Task: estimate the r2SCAN+rVV10 result for the strontium antimonide Sr3Sb5 (P-1).
Answer: computed electronic band gap Eg with SOC included 0.00 eV